Calculated properties

* reaction Rh(MeCp)(chd)* → Rh(chd)* + (MeCp)* on Rh(211) precovered with 7.9 O per nm², 1.78 nm² cell, chd: 1,3-cyclohexadiene: harmonic transition-state theory on optB88-vdW//rev-vdW-DF2 (remark: the same calculation in rev-vdW-DF2 missed its lab check on clean surfaces' barriers; the layer rearranges into a higher form than its reference, and a lower one may exist; an adsorbate's ring lies on the surface, and has nearly left its metal; may be too fast, as any rise to the separated fragments isn't counted) log10 k_fwd (s⁻¹) at 200 °C 11.8, log10 k_fwd (s⁻¹) at 300 °C 12.1, log10 k_fwd (s⁻¹) at 400 °C 12.3
* Al diffusion along the Σ13 (431)[-111] symmetric tilt grain boundary in fcc Cu: RPBE (remark: the same calculation in r2SCAN missed its lab check) activation energy for diffusion along [-111] (including any defect formation energy) 1.19 eV, activation energy for diffusion along [2-57] (including any defect formation energy) 1.27 eV
* GaN(0001), with OH on three in four of the top Ga atoms and H2O on the rest, surface O atom (bonded to H and Ga, and to Al of the adsorbate; donating an H bond to O; level with the adsorbate-free surface's top heavy atom; one of 2 alike) beside the adsorbed product of the step O-H* + AlMe3 → O-AlMe2* + CH4, coverage 0.95 per nm²: HSE06 ΔSCF on r2SCAN+rVV10 geometries (remark: its lab check passed, but had no case like this; the slab has an unscreened polarization field; the surface is metastable, as it has a lower form; the slab's own field lowers the top's lines by roughly 0.2 eV against the substrate's; the product may have lower forms) binding energy Eb of the oxygen 1s level with respect to the vacuum level of the surface without adsorbates (calibrated to one measured line) 537.00 eV
* gaseous BEt2, name: diethylboron: G0W0@ωB97X-D3(BJ)//ωB97X-D3(BJ) (remark: not checked against measurements) BE of occupied level 7 (levels counted from the highest, degeneracies grouped) 14.9 eV, BE of occupied level 8 (levels counted from the highest, degeneracies grouped) 15.2 eV, BE of occupied level 9 (levels counted from the highest, degeneracies grouped) 15.4 eV, BE of occupied level 10 (levels counted from the highest, degeneracies grouped) 15.5 eV, BE of occupied level 11 (levels counted from the highest, degeneracies grouped) 15.8 eV, BE of occupied level 12 (levels counted from the highest, degeneracies grouped) 20.2 eV
* vanadium disilicide in P6222, freestanding 1.48-nm-thick (0001)-oriented thin film, 7 atomic layers: r²SCAN (remark: this method missed its lab check on elements' work functions; magnetic here, unlike the bulk, perhaps spuriously) workfunction ϕ 4.07 eV
* hexagonal lanthanum sesquioxide, H in an interstitial position complexed with substitutional Ge on the La site, charge +2, atom: O with 1 H at 0.98 Å, 5 La at 2.55 to 2.86 Å and 1 O at 2.80 Å, 1.0 Å from the defect: HSE06 ΔSCF on r2SCAN geometries (remark: such values missed their lab check) oxygen 1s core-electron binding energy minus its value at the same site in the defect-free lattice 2.67 eV, O 1s binding energy minus its site-averaged value in the defect-free lattice 2.40 eV
* amorphous In-Ga oxide (In:Ga = 2:1), Ga atom (bonded to 6 O; to 5 O without the defect; 3.81 Å from the defect) at interstitial H (charge -1; as H on metal; nearest metals In at 1.7 Å, Ga at 2.6 Å, In at 2.8 Å, In at 3.0 Å and In at 3.4 Å): LAK on r2SCAN geometries (remark: such values missed their lab check; a learned potential made the glass; usually not the lowest form at this charge; includes a lasting rearrangement of the glass) ⁷¹Ga quadrupolar coupling constant C_Q -22.7 MHz
* amorphous oxide of Ga and Zn in the atomic ratio 2:1, metal with a share of the trapped electrons at an O vacancy (charge 0): LAK ΔSCF on r2SCAN geometries (remark: not checked against measurements; a learned potential made the glass; some sites include a lasting rearrangement of the glass) Ga 2p XPS binding-energy shift from the element's average in the defect-free film (mean over 52 Ga-occupied sites) -0.42 eV, ΔEB(Ga 2p) relative to the Ga average in the defect-free film (minimum of 52 Ga sites) -1.38 eV, Ga 2p core-level binding energy shift relative to the Ga average in the defect-free film (maximum over 52 sites where the atom is Ga) 0.14 eV, Ga 2p ΔBE spread (1σ over the 52 selected sites that are Ga) 0.30 eV, ΔEB(Ga 2p) relative to the Ga average in the defect-free film (mean of the 46 sites coordinated to 3 O) -0.40 eV, ΔEB(Ga 2p) relative to the Ga average in the defect-free film (mean of the 6 sites coordinated to 4 O) -0.59 eV
* gaseous PCl2(OEt), name: dichloro(ethoxy)phosphine: binary-encounter-Bethe (BEB) theory on G0W0 levels//ωB97X-D3(BJ) (remark: not checked against measurements) total ionization cross section at an incident electron energy of 100 eV 16.7 Å², total ionization cross section at an incident electron energy of 200 eV 13.1 Å², total ionization cross section at an incident electron energy of 500 eV 7.64 Å², total ionization cross section at an incident electron energy of 1000 eV 4.61 Å²
* amorphous oxide of In and Ga in the atomic ratio 1:2, O atom (bonded to 3 In and 1 Ga; 3.09 Å from the defect) at an O vacancy with two H 3.5 and 4.1 Å away (charge 0; as two H on metals; the missing O was bonded to 1 In and 2 Ga; the metals nearest to the vacant site are Ga at 2.0 Å, In at 2.0 Å, Ga at 2.3 Å, In at 3.0 Å and In at 3.5 Å): LAK on r2SCAN geometries (remark: such values missed their lab check; a learned potential made the glass) ¹⁷O quadrupole coupling C_Q (eQV_zz/h) 3.05 MHz
* gallium monoarsenide, substitutional Be on the Ga site complexed with an As-on-Ga antisite defect, charge 0, spin 1/2, about Cs symmetry, nucleus: Ga with 4 As at 2.45 to 2.46 Å, 6.13 Å from the atom with the most spin: HSE (remark: the isotropic part lacks core polarization) gallium-69 contact hyperfine constant 42.7 MHz, ⁶⁹Ga anisotropic hyperfine parameter b (A∥ = a + 2b) 1.48 MHz
* amorphous phase of In-Ga-Zn-O with 10:1:1 cation stoichiometry, O atom (bonded to 4 In at 2.11 to 2.31 Å), defect-free, quenched sample 6: LAK on r2SCAN geometries (remark: such values missed their lab check; a learned potential made the glass) ¹⁷O quadrupole coupling C_Q (eQV_zz/h) -2.03 MHz
* platinum dialuminide in Fm-3m, N in an interstitial position, under 1 bar each of NH3 and H2, if no compound forms: PBEsol on rescaled r2SCAN geometries (remark: not checked against measurements; the lowest interstitial has a host atom off its site, which may take a high barrier to reach; in the undisturbed crystal it would dissolve less, bind to vacancies much more strongly and perhaps move faster) log10 of the nitrogen solubility (atoms per host atom) at 100 °C -13.4, log10 of the nitrogen solubility (atoms per host atom) at 400 °C -6.4, log10 of the nitrogen solubility (atoms per host atom) at 800 °C -2.9
* baddeleyite-type hafnium(IV) oxide, W in an interstitial position, net spin 0 μB at charge +4 and 1 μB at charge +3: HSE (remark: the spin is unsure; an unsure charge correction) mass-weighted lattice relaxation ΔQ between the +4 and +3 charge states 2.39 amu^½ Å, ΔR_max between charge states +4 and +3 0.14 Å
* zirconium(IV) silicate in I41/amd, O vacancy complexed with substitutional P on the Si site, charge 0, spin 1/2, about Cs symmetry, nucleus: Si with 4 O at 1.62 to 1.63 Å, 7.3 Å from the atom with the most spin: HSE spin density integrated over the atom's Voronoi cell 0.002 electrons, site-projected net spin of s character (PAW sphere) 0.001 electrons, site-projected net spin of p character (PAW sphere) 0.001 electrons
* As dangling-bond site (back-bonded to one As, one Ga and one In) with the As replaced by Se, near the Al2O3/As-terminated In0.5Ga0.5As(001) interface, 0.9 Å into the In0.5Ga0.5As from interface 1, the upper As-terminated (001) face of In0.5Ga0.5As against Al2O3: HSE (remark: one site in one model; shallow levels aren't counted; includes a wider rearrangement of the stack) energetically favoured charge state with EF at the top of the In0.5Ga0.5As valence band 0.00 e, stable charge state for the Fermi level at the In0.5Ga0.5As conduction band minimum -2 e
* Pd in place of one Si atom 3.0 Å below the Co/Si-terminated CoSi(100) surface: BEEF-vdW on rescaled rev-vdW-DF2 geometries (remark: the same calculation in rev-vdW-DF2 missed its lab check on pure metals; the clean slab may be magnetic) E_f(Pd_Si) with respect to solid Pd and Si 2.20 eV
* aluminium nitride, substitutional Tc on the Al site, charge -2, spin 2, about Cs symmetry, nucleus: Tc with 4 N at 2.13 to 2.28 Å, part of the defect and with the most spin: HSE spin density integrated over the atom's Voronoi cell 2.931 electrons, site-projected net spin of s character (PAW sphere) 0.019 electrons, site-projected net spin of p character (PAW sphere) 0.055 electrons, d-projected spin magnetization within the atom's PAW sphere 2.352 electrons, Nf↑ − Nf↓ in the atom's PAW sphere 0.001 electrons
* aqueous cleavage of the Si-N bond of the silicon oxynitride cluster model Si(OSiH3)2(NH2)-NHSiH3 by F⁻ with NH4⁺, 3 further explicit waters, etchant at 1 mol/L, its parts already together, associative path: ωB97M-V/SMD//B3LYP-D4 (remark: this method missed its lab check) IM3 adduct electronic energy (vs. free reactants) -55.9 kJ/mol, relative electronic energy of the H-transfer transition state TS4 (separated reactants as zero) -46.2 kJ/mol, ΔE(INT4, adduct) vs. separated reactants -67.3 kJ/mol, electronic energy of TS5 relative to separated reactants, H transfer -53.4 kJ/mol, Eel(INT5, adduct) − Eel(separated reactants) -95.6 kJ/mol, ΔE(TS6) relative to separated reactants, Si-N bond cleavage -71.3 kJ/mol
* glassy SiO_x at x = 1.75 (Si40O70 structural model), one NH3 molecule, at one cell's lowest site, centred 2.4 Å from the nearest atom of the undisturbed glass, closest contact N to Si 2.04 Å: PBE0-D3(BJ) on r2SCAN+rVV10 geometries (remark: not checked against measurements; the glass is a bond-switching model) dissolution energy (referenced to the free gas, negative if favorable) -0.69 eV
* dipalladium silicide in P-62m, C in an interstitial position, most stable site, C next to 2 Si and 3 Pd, C taken from CH4 with release of H2: PBEsol on rescaled r2SCAN geometries (remark: not checked against measurements) heat of solution without zero-point correction 3.89 eV, solution energy including r2SCAN zero-point energy 3.33 eV
* [Cu(C6H5N3)2(H2O)4]²⁺ in aqueous solution, octahedral, doublet, ligand bound by 2 ring N, protonated at ring N ×2; ligand, in any protonation state: benzotriazole: B3LYP-D4/C-PCM with no outer waters highest vibrational wavenumber in the harmonic approximation 3849 cm-1
* Fe 3-mer on clean Si(100) reconstructed p(2×2) with buckled dimers, lowest form found, unreacted with the surface: rev-vdW-DF2 (remark: the same calculation in r2SCAN+rVV10 missed its lab check; may include a change of the surface itself; an atom lies within the surface; rests on an intact structure that is metastable against reacting with the surface; the flat form isn't level) energy per atom above the bulk-metal reference 0.84 eV, E_bind per atom, free-atom reference (positive = stable) 4.19 eV
* reaction AlH2(EtCp)* → AlH2* + (EtCp)* on Al/Co-terminated CoAl(110): RPBE//rev-vdW-DF2 (remark: an adsorbate's ring lies on the surface, and has nearly left its metal; the saddle has no imaginary mode on a rigid slab; may include the slab's own magnetism) activation energy from the adsorbed reactant 0.35 eV
* the reaction Hf(NH2)Cl2* → Hf(HCl)(NH)Cl* on Hf/N-terminated HfN(100): harmonic transition-state theory on optB88-vdW//rev-vdW-DF2 (remark: the same calculation in rev-vdW-DF2 missed its lab check on barriers; the path's real top is probably higher; only an estimate, as no saddle converged) log10 k_fwd (s⁻¹) at 200 °C -7.6, log10 k_fwd (s⁻¹) at 300 °C -3.6, log10 k_fwd (s⁻¹) at 400 °C -0.8, log10 of the reverse rate constant in s⁻¹ at 300 °C 12.7
* reaction SiH3N(CH3)2* → SiH2N(CH3)2* + H* on Si-terminated MnP-type RhSi(011) (axes b < a < c) precovered with 3.8 CH2CHCH2 per nm², 1.58 nm² cell: harmonic transition-state theory on r2SCAN+rVV10//rev-vdW-DF2 (remark: the same calculation in rev-vdW-DF2 missed its lab check on clean surfaces' barriers; the layer rearranges into a higher form than its reference, and a lower one may exist; an adsorbed state may be short-lived; it may split as it lands; the layer has a lower arrangement that the search missed; may be too fast, as any rise to the separated fragments isn't counted) log10 k_fwd (s⁻¹) at 200 °C 13.0, log10 k_fwd (s⁻¹) at 300 °C 13.0, log10 k_fwd (s⁻¹) at 400 °C 13.0
* titanium monosilicide in Pnma, substitutional Al on the Ti site: r²SCAN net Bader charge of aluminum 1.91 e, Al site moment, m(Al) 0 μ_B, V_rel 0.9 Å^3, shortest Al-Si interatomic distance 2.49 Å, shortest Al-Ti interatomic distance 3.07 Å
* beta-trisilicon tetranitride in P63/m, substitutional Ti on the Si site complexed with substitutional C on the Si site, net spin 0 μB at charge 0 and 1 μB at charge -1, in a metastable form at charge -1: DD-r2SCAN (remark: such values missed their lab check) free-to-bound emission linewidth at 0 K (electron capture in charge state 0) 0.60 eV, luminescence band width at 0 K for capture of a hole by the defect with charge -1 0.60 eV
* regular-density glassy SiO2 (structure created by bond switching), reaction Si-O + H2 → Si-H + H-O of one molecule with one Si-O bond, at one 1.62 Å bond picked for a low transition state, with the attacked Si bonded to 4 O, and the leaving O to 2 Si at an angle of 122° to the bond: PBE0-D3(BJ) on r2SCAN+rVV10 geometries (remark: not checked against measurements; the glass is a bond-switching model) energy of the pre-reaction complex relative to the gas-phase molecule and the bare glass -0.13 eV
* the reaction Si(CH3)(N(C(CH3)(NCH(CH3)2))(CH(CH3)2))* → SiN(C(CH3)(NCH(CH3)2))(CH(CH3)2)* + CH3* on Co(0001): optB88-vdW//rev-vdW-DF2 (remark: not checked against measurements) surface reaction energy ΔE, each adsorbate in its own cell 0.30 eV
* SiO2 film on the Si(110) substrate, O atom (bonded to 1 P at 1.59 Å and 1 Si at 1.60 Å with an angle of 166°; bonded to the added P; 4.0 Å into the amorphous SiO2 from the interface) at a Si dangling bond (backed by three O) with P in place of the Si (charge 0; 4.3 Å into the amorphous SiO2 from the interface) in a stack: r2SCAN ΔSCF on HSE06 geometries (remark: atoms' shifts narrowly missed their lab check; one small model of the interface) change in the same atom's O 1s binding energy on introducing the defect 0.04 eV
* H interstitial in amorphous In-Ga-Zn-O (In:Ga:Zn = 1:1:2), 162-atom sample no. 8: HSE06 (relaxed in HSE06) + transition-state theory with r2SCAN prefactors (remark: a learned potential made the glass; the activation energy is too high, to judge by measurements) log10 of the defect diffusion coefficient in cm²/s at 100 °C, with the Fermi level at the CBM and trapping at charge -1 -15.6, log10 of the defect diffusion coefficient in cm²/s at 200 °C, with the Fermi level at the CBM and trapping at charge -1 -12.7, log10 of the defect diffusion coefficient in cm²/s at 300 °C, with the Fermi level at the CBM and trapping at charge -1 -10.8, log10 of the defect diffusion coefficient in cm²/s at 400 °C, with the Fermi level at the CBM and trapping at charge -1 -9.5